Calculated properties

When a water molecule added to amorphous indium–zinc oxide (In:Zn = 2:1), either intact or as two hydroxyl groups (Fermi level at the conduction band minimum, against water vapour) is calculated with DFT-HSE06 (remark: a learned potential made the glass; not checked against measurements, and a related check on crystals missed; without dispersion), the site-to-site scatter (1σ) of the formation energy next to voids, q = 0, two hydroxyls is 0.53 eV and the σ(E_f) over sites next to voids, molecular form, q = 0 is 0.31 eV.

We ran DFT-HSE06 on molecular O2 trapped interstitially in an amorphous In/Ga/Zn oxide, In:Ga:Zn = 1:1:2 (Fermi level at the CBM, referenced to gas-phase O2) (remark: a learned potential made the glass; not checked against measurements, and a related check on crystals missed; without dispersion) and found that its σ(E_f) across void-adjacent sites for q = -1 is 0.49 eV and its σ(E_f) across void-adjacent sites for q = -2 is 0.60 eV.

We ran DFT-HSE06 on a single H2O inserted into amorphous In-Ga-Zn oxide (1:4:1 cation ratio) as an intact molecule or an OH pair (Fermi level at the conduction band minimum, against water vapour) (remark: a learned potential made the glass; not checked against measurements, and a related check on crystals missed; without dispersion) and found that its site-to-site scatter (1σ) of the formation energy next to voids, q = 0, two hydroxyls is 0.36 eV and its σ(E_f) over sites next to voids, molecular form, q = 0 is 0.23 eV.

When an interstitial N2 molecule in amorphous Ga-Zn oxide (Ga:Zn = 1:5) (Fermi level at the conduction band minimum, against N2 gas) is calculated with DFT-HSE06 (remark: a learned potential made the glass; not checked against measurements; without dispersion), the σ(E_f) across void-adjacent sites for q = 0 is 0.38 eV.